formula; case; method; remark; result
thermal ALD of CoAl on Al/Co-terminated CoAl(110) from Co(CH2CHCH2)(CO)3, then Al(CH3CH(CH2)CH3)3; doses: 10 Pa for 2 s then 100 Pa for 10 s, with 5 s purges; a mean-field microkinetic model on rev-vdW-DF2 (worse than guessing on published processes); "this model missed its lab check; growth from the precursor alone may be false; the model has no sink for the precursor's carbon, so any that stays limits growth; no growth of CoAl, with solid C favoured; that may be false, as this functional puts deposition too far uphill; not yet steady"; "net areal density of Al atoms added per cycle at 100 °C 0.0052 atoms/nm²; net areal density of Co atoms added per cycle at 100 °C 0.0090 atoms/nm²"
thermal ALD of RuAl on Al-terminated RuAl(100) from Ru(acac)2(CO)2, then Al(CH3)3; doses: 10 Pa for 2 s then 100 Pa for 10 s, with 5 s purges, acac: acetylacetonate; a mean-field microkinetic model on rev-vdW-DF2 (worse than guessing on published processes); "this model missed its lab check; the model has no sink for the precursor's carbon, so any that stays limits growth; saturation is unsure, as dense layers rebuild the surface; no growth of RuAl, with solid Al2O3 favoured; that may be false, as this functional puts deposition too far uphill; not yet steady"; "net areal density of Al atoms added per cycle at 300 °C 0.037 atoms/nm²; net areal density of Ru atoms added per cycle at 300 °C 0.00 atoms/nm²"
thermal ALD of Al3Ti on Al-terminated Al3Ti(110) from Ti(N(CH3)2)2Cl2, then Al(CH3)2Cl, then H2; doses: 10 Pa for 2 s then 100 Pa for 10 s then 100 Pa for 10 s, with 5 s purges; a mean-field microkinetic model on RPBE//rev-vdW-DF2 (worse than guessing on published processes); "this model missed its lab check; growth from the precursor alone may be false; the model has no sink for the precursor's carbon, so any that stays limits growth; saturation is unsure, as dense layers rebuild the surface; no growth of Al3Ti, with solid TiC favoured; that may be false, as this functional puts deposition too far uphill"; "net areal density of Al atoms added per cycle at 200 °C -0.39 atoms/nm²; net areal density of Ti atoms added per cycle at 200 °C -0.13 atoms/nm²; net areal density of Al atoms added per cycle at 300 °C 0.00 atoms/nm²; net areal density of Ti atoms added per cycle at 300 °C 0.00 atoms/nm²"
thermal ALD of RhAl on Al/Rh-terminated RhAl(110) from Rh(C2H4)2Cp, then Al(C2H5)3; doses: 10 Pa for 2 s then 100 Pa for 10 s, with 5 s purges; a mean-field microkinetic model on rev-vdW-DF2 (worse than guessing on published processes); "this model missed its lab check; the model has no sink for the precursor's carbon, so any that stays limits growth; no growth of RhAl, with solid C favoured; that may be false, as this functional puts deposition too far uphill"; "net areal density of Al atoms added per cycle at 400 °C 0.00 atoms/nm²; net areal density of Rh atoms added per cycle at 400 °C 0.00 atoms/nm²"